r2SCAN with HSE06 band edges predicts that Nb-site Ce (Ce_Nb) in B-Nb2O5 (remark: not checked against measurements) has a ZPL position for electron capture by a center of charge 0 of 3.10 eV, a lattice relaxation energy for electron capture by the 0 charge state of 1.07 eV, an average phonon energy for electron capture in charge state 0 of 55 meV, a lower bound on the HR factor for electron capture at charge 0 of 19.4, a classical activation energy for non-radiative electron capture by a centre of charge 0 of 0.97 eV and a photoluminescence linewidth at room temperature for recombination of a conduction-band electron with the defect in charge state 0 of 0.64 eV.